{"compound": "LiF(100)", "system": "reaction Li* + F* + HCl(g) → Li vacancy + LiCl(g) + HF(g) at a top Li atom (originally bonded to 5 F), 1.18 nm² cell", "method": "r²SCAN+rVV10", "remark": "this method missed its lab check on which materials etch", "overall reaction energy per removed atom [eV]": 3.79}
{"compound": "(100)-oriented HfF4 surface", "system": "reaction Hf* + 4 F* + 3 SiI4(g) → Hf vacancy + HfFI3(g) + 3 SiFI3(g) at a top Hf atom (originally bonded to 6 F), 1.52 nm² cell", "method": "rev-vdW-DF2//r²SCAN+rVV10", "remark": "r2SCAN+rVV10 missed its lab check on which materials etch", "overall reaction energy per removed atom [eV]": 2.28}
{"compound": "amorphous AlOF model", "system": "reaction Al* + 3 F* + 3 H(Me2amd)(g) → Al vacancy + Al(Me2amd)3(g) + 3 HF(g) (Me2amd = N,N'-dimethylacetamidinate) at a top Al atom (originally bonded to 4 F and 2 O), in a rebuilt form of the surface, 1.39 nm² cell", "method": "ωB97M-V//r²SCAN+rVV10", "remark": "r2SCAN+rVV10 missed its lab check on which materials etch; one site of one small amorphous model", "overall reaction energy per removed atom [eV]": 6.34}
{"compound": "InF3 bulk phase", "space_group": "R-3c", "system": "etch reaction InF3(s) + 2 CH3OH(g) → InF(OCH3)2(g) + 2 HF(g)", "method": "HSE06-D3(BJ)//r²SCAN+rVV10", "remark": "only r2SCAN+rVV10 has a lab check's verdict", "overall reaction energy per removed atom [eV]": 3.92}
{"compound": "clean MgO(100) surface", "system": "reaction Mg* + 2 HCOOH(g) → Mg vacancy holding 2 H + Mg(HCOO)2(g) at a top Mg atom (originally bonded to 5 O), 1.41 nm² cell", "method": "rev-vdW-DF2//r²SCAN+rVV10", "remark": "r2SCAN+rVV10 missed its lab check on which materials etch", "overall reaction energy per removed atom [eV]": 0.59}
{"compound": "β-ZrF4(-111)", "system": "reaction Zr* + 4 F* + 3 HBr(g) → Zr vacancy + ZrFBr3(g) + 3 HF(g) at a top Zr atom (originally bonded to 6 F), 1.80 nm² cell", "method": "HSE06-D3(BJ)//r²SCAN+rVV10", "remark": "r2SCAN+rVV10 missed its lab check on which materials etch", "overall reaction energy per removed atom [eV]": 2.75}
{"compound": "LaF3 bulk phase", "space_group": "P-3c1", "system": "etch reaction LaF3(s) + iPrOH(g) → LaF2(OiPr)(g) + HF(g)", "method": "HSE06-D3(BJ)//r²SCAN+rVV10", "remark": "only r2SCAN+rVV10 has a lab check's verdict", "overall reaction energy per removed atom [eV]": 4.99}
{"compound": "MgCl2(10-14)", "system": "reaction Mg* + 2 Cl* + CH3CN(g) → Mg vacancy + MgCl2(CH3CN)(g) at a top Mg atom (originally bonded to 5 Cl), 1.56 nm² cell", "method": "HSE06-D3(BJ)//r²SCAN+rVV10", "remark": "not checked against measurements", "overall reaction energy per removed atom [eV]": 2.38}